Pt [Fm-3m], Li on Pt's site at the coherent twin boundary on (111) by DFT-r2SCAN → Q_Bader(Li), site nearest the fault plane 0.87 e, d_min(Li–X) at the site nearest the fault plane, X = any neighboring atom 2.743 angstrom, Bader charge of Li far from the fault 0.87 e, shortest interatomic distance to Li at a site far from the fault 2.727 angstrom, relaxation volume Ω_rel in the bulk-like region distant from the fault -3.9 Å3
Li atom inserted into amorphous Si2N2O, charge +1, mean over cells by DFT-r2SCAN (remark: a learned potential made the glass; the guest binds to a flaw of the glass in some cells) → Bader atomic charge of Li at the migration starting point 0.91 e, net spin moment at the initial site of the migration path 0 μB, minimum Li–neighbour separation at the beginning of the migration path 1.93 angstrom, lattice strain energy of the amorphous network before the migration jump 0.43 eV